the ligand redistribution HfCl4(g) + GeH4(g) → HfHCl3(g) + GeH3Cl(g) was studied in PW6B95-D3(BJ)//ωB97X-D3(BJ) (remark: not checked against measurements; the saddle lies below the separated products), where its activation enthalpy at 298 K (from separated reactants, singlet path) equals 132.6 kJ/mol.
The Ti interstitial in diamond-cubic germanium (Fd-3m, no. 227) (at the measured lattice, charge +2, spin 1, about C3v symmetry, nucleus: Ti with 10 Ge at 2.57 to 2.93 Å, part of the defect and with the most spin) was studied in DD-PBE0 on HSE06 geometries (remark: not checked against measurements), where its quadrupole coupling eQVzz/h of ⁴⁷Ti equals 13.6 MHz.
a single O vacancy near where Al2O3 meets the In-terminated (001) face of InP (3.5 Å into the amorphous Al2O3 from interface 1, the upper cation-terminated (001) face of InP against Al2O3, at a site bonded to 3 Al) was studied in HSE06 (remark: one site in one model; includes a wider rearrangement of the stack; a lower structure may be missing; this method missed its lab check), where its effective correlation energy U (charge +1) equals -1.77 eV.
Within HSE06 ΔSCF, a Si atom (bonded to 4 O at 1.61 to 1.62 Å; 4.5 Å into the amorphous SiO2 from the interface) in a stack of SiO2 on diamond(111) (remark: atoms' shifts narrowly missed their lab check; one small model of the interface; the frozen core made Si's shifts 12% too large in test molecules) is found to have a core-level Si 2p binding-energy shift (relative to the mean line inside the amorphous SiO2) of 0.00 eV.
The W interstitial in corundum (alumina) (spin magnetic moments of 0 and 1 μB in charge states 0 and -1, respectively) was studied in DD-r²SCAN (remark: a lower electronic state was found; one charge is never the lowest (negative U); one vibration describes it poorly; such values missed their lab check), where its Huang Rhys factor (charge 0, from the geometry of charge -1) equals 69, its effective phonon energy (charge 0, along the 0/-1 configuration coordinate) equals 44 meV, its effective phonon energy (charge -1, along the 0/-1 configuration coordinate) equals 55 meV and its emission width at 0 K (hole capture at charge -1) equals 0.51 eV.
the Ir(CH2CHCH2)* → Ir* + CH2CHCH2* step on an IrSi(011) surface (b < a < c) terminated by Si and precovered with 15.3 Si atoms per nm² (1.57 nm² of surface per periodic cell) was studied in RPBE//rev-vdW-DF2 (remark: this method puts whole depositions too far uphill; the surface itself rearranges; an adsorbed state may be short-lived; the layer is metastable), where its reaction energy (each species adsorbed separately) equals 0.44 eV.
Ag replacing Si in 3C-silicon carbide (3C polytype, charge -1, spin 1, about C3v symmetry, nucleus: C with 4 Si at 1.87 to 1.90 Å, 2.92 Å from the atom with the most spin, mean of 6 alike) was studied in DD-PBE0 on HSE06 geometries, where its isotropic ¹³C hyperfine coupling a equals 8.01 MHz, its axial ¹³C hyperfine coupling b (A∥ = a + 2b) equals 1.92 MHz and its net spin on the atom (in its Voronoi cell) equals 0.035 electrons.
Within rev-vdW-DF2, the reaction NiCp(NO)* → Ni(NO)* + (Cp)* on Si-terminated NiSi2(111) precovered with 2.6 N(CH3)2 per nm² (1.15 nm² of surface per periodic cell) (remark: this method missed its lab check on clean surfaces' barriers) is found to have an activation barrier from the adsorbed reactant of 0.34 eV, an energy of the transition state relative to the gas-phase reactant of -0.89 eV and an energy of the transition state less that on the clean surface, both relative to the gas of 0.42 eV.
An N atom (in C7H12NOZr; bonded to 2 C and Zr) of the adsorbed product of the step O-Zr(C5H5)(NMe2)2* + H2O → O-Zr(C5H5)(NMe2)(OH)* + HNMe2 (earlier: ZrCp(NMe2)3 binds at O-H and loses NMe2 as HNMe2) on amorphous Ta2O5 surface with OH at an areal density of 4.7 nm⁻² (adsorbate coverage of 0.79 per nm²) was studied in r²SCAN ΔSCF on r²SCAN+rVV10 geometries (remark: its lab check passed, but had no case like this; one small patch, and a learned potential made the glass; the surface is metastable, as it has a lower form; the product may have lower forms), where its core-level N 1s binding energy (from the vacuum level of the adsorbate-free surface, calibrated to one measured line) equals 402.62 eV.
Within LAK on r²SCAN geometries, a Ga atom (neighbours O at 1.84, 1.84, 1.87 and 1.87 Å; nearest metal Ga at 2.92 Å; 2.0 Å from the defect) at an O vacancy (charge +2; the missing O was bonded to 3 Ga; nearest metals Ga at 1.8 Å, Ga at 2.0 Å, Ga at 2.4 Å, Ga at 3.2 Å and Ga at 3.2 Å) in amorphous gallium-zinc oxide (5:1 Ga:Zn) (remark: such values missed their lab check; a learned potential made the glass) is found to have a quadrupole coupling C_Q of ⁷¹Ga of 27.4 MHz and a field-gradient asymmetry η of 0.27.
An In atom (neighbours O at 2.14, 2.16, 2.16, 2.18 and 2.20 Å; H at 1.92 Å; nearest metal Zn at 2.86 Å; 1.92 Å from the defect) at an O vacancy holding one H (charge +1; as H on metal; the missing O was bonded to 3 In and 1 Zn; nearest metals In at 2.0 Å, Zn at 2.0 Å, In at 2.3 Å, In at 2.4 Å and Ga at 3.2 Å) in a-In–Ga–Zn–O with cation ratio In:Ga:Zn = 2:1:1 was studied in LAK on r²SCAN geometries (remark: such values missed their lab check, which had only other elements; a learned potential made the glass; the sign means little, as η is near 1), where its quadrupole coupling C_Q of ¹¹⁵In equals 110 MHz and its field-gradient asymmetry η equals 0.98.
Within ωB97M-V//ωB97X-D3(BJ), gaseous Y(allyl)3 (name: tris(allyl)yttrium) is found to have a change in the cation's energy on relaxing from the neutral's geometry of -0.44 eV.
gaseous Fe(NO)2 (name: dinitrosyliron) was studied in ωB97M-V//ωB97X-D3(BJ) (remark: spin-contaminated), where its change in the cation's energy on relaxing from the neutral's geometry equals -0.47 eV and its change in the anion's energy on relaxing from the neutral's geometry equals -0.05 eV.
The band of the up-and-down vibration of H bonded to three Mo (mixed with the in-plane vibration of H bonded to three Mo; one mode per cell) at the reacting site after the step NH3 → NH2* + H* (NH3 dissociates at a bond to H) on Mo(110) covered by half a monolayer of O in 3-fold hollow sites with (2×1) periodicity (cell covering 1.1 square nanometres) was studied in r²SCAN+rVV10 (remark: the product may have lower forms), where its share of the named motion in the band equals 58 %.
gaseous SnMe3(NCO) (name: (isocyanato)trimethyltin) was studied in binary-encounter-Bethe (BEB) theory on Hartree-Fock orbitals with an ωB97M-V threshold (remark: this method missed its lab check), where its peak total electron-impact ionization cross section equals 16.1 Å².
Within rev-vdW-DF2 on r²SCAN+rVV10 geometries, one Cs atom on free-standing monolayer 1H-WS2 with O in place of one S of the upper face (remark: the same calculation in r2SCAN+rVV10 missed its lab check) is found to have a binding energy (at its deepest site, against the free atom, positive if bound) of 1.88 eV, an energy relative to the free atom (at the transition state for passing through) of 12.30 eV, an energy relative to an adatom on the pristine sheet (at its deepest site) of -0.50 eV and an energy relative to an adatom on the pristine sheet (at the transition state for passing through) of 13.68 eV.
B2H6 on the unpassivated (10-10) face of wurtzite ZnO (not dissociated, surface concentration 0.75E14 cm-2) was studied in HSE06-D3//r²SCAN+rVV10 (remark: not checked against measurements; at best metastable, as a reacted form is lower in r2SCAN+rVV10), where its adsorption energy (negative if bound) equals -0.68 eV.
Within r²SCAN molecular dynamics, one impact of a neutral 35 eV Ar atom on Si3N4 (amorphous, rearranged, with NH2 and NH) (θ = 0°, aim point 0.1 Å from the topmost Si atom, impact parameters 0.60 Å to H at 0.7 Å above the top and 0.66 Å to N at the top, T = 0 K, depth positive below the host's topmost atom and negative above) (remark: one trajectory, not a mean; a learned potential made the glass) is found to have a depth of the projectile (at 1 fs) of -3.65 Å, a depth of the projectile (at 6 fs) of -3.00 Å, a depth of the projectile (at 11 fs) of -2.35 Å, a depth of the projectile (at 16.1 fs) of -1.72 Å, a depth of the projectile (at 21.2 fs) of -1.18 Å and a depth of the projectile (at 22.6 fs) of -1.06 Å.
A Zn atom (bonded to 4 O at 1.85 to 2.04 Å) in amorphous indium-zinc oxide (1:5 In:Zn) (defect-free, melt-quenched sample 3) was studied in r²SCAN with semicore states (remark: such values missed their lab check; a learned potential made the glass; the sign means little, as η is near 1), where its quadrupole coupling C_Q of ⁶⁷Zn equals -22.2 MHz.
The Al–N complex (Al_Zr–N_O) in baddeleyite (zirconia) (most stable configuration of each charge state) was studied in r2SCAN (remark: not checked against measurements), where its relaxation volume (charge +2, Fermi level at the valence band top) equals -2.1 Å³, its relaxation volume (charge +2, Fermi level at the conduction band bottom) equals -1.9 Å³, its slope of the formation energy with tensile biaxial strain in the (001) plane (charge +2, Fermi level at the valence band top) equals -52 meV/% and its slope of the formation energy with tensile strain under uniaxial stress along [100] (charge +2, Fermi level at the valence band top) equals -24 meV/%.
Within r²SCAN+rVV10, a single Ag adatom on two layers of pseudomorphic Ag on Pt(111) (remark: this method missed its lab check on metal adatoms; the slab's magnetism may be an artefact; the added element's arrangement is assumed) is found to have an adsorption energy from the free atom (negative if bound) of -2.466 eV.
One impact of a neutral 50 eV Ar atom on bare TiN(100) (incident at 75° from the normal, on a line that passes 1.63 Å from N at the top and 1.45 Å from Ti 0.2 Å below the top, slab at 0 K, depths below the host's highest atom, negative above it) was studied in r²SCAN molecular dynamics (remark: one trajectory, not a mean), where its gain in potential energy (at 152 fs) equals 2.17 eV and its gain in potential energy (at 193.5 fs) equals 2.21 eV.
the dissociation of adsorbed Ru(CH2CHCHCH2)(CO)3 into adsorbed Ru(CH2CHCHCH)(CO)3 and H on H-precovered Ru(0001) (10.1 H atoms per nm²) (1.59 nm² of surface per periodic cell) was studied in harmonic transition-state theory on rev-vdW-DF2 (remark: this method missed its lab check on clean surfaces' barriers; the search may have missed a lower arrangement of the layer; may be too fast, as any rise to the separated fragments isn't counted), where its log10 of the reaction probability per collision from the gas (300 °C, if the layer doesn't block it) equals 0.0.
hydrogen interstitial defect in amorphous In-W-Zn oxide of metal composition In:W:Zn = 3:1:2 (q = -1, d(H–In) = 1.79 Å, 1.99 Å, d_min(H···O) = 2.41 Å) was studied in r2SCAN (remark: a learned potential made the glass; this method's wavenumbers just missed their lab check), where its highest harmonic wavenumber of H equals 1615 cm-1 and its Bader charge of H equals -0.39 e.